Computed values

We ran HSE06 on a vacant O site near the interface of SiO<sub>2</sub> on Si<sub>3</sub>N<sub>4</sub> (a-Si<sub>3</sub>N<sub>4</sub> side, 0.4 Å from interface 2, site with 2 Si nearest neighbors) (remark: one site in one model; the glass itself may hold the carrier; this method missed its lab check) and found that its transition level above valence band of amorphous Si3N4 (+2/0) is 0.62 eV, its transition level below conduction band of amorphous Si3N4 (+2/0) is 3.83 eV, its transition level above valence band of amorphous SiO2 (+2/0) is 2.95 eV and its transition level below conduction band of amorphous SiO2 (+2/0) is 4.52 eV.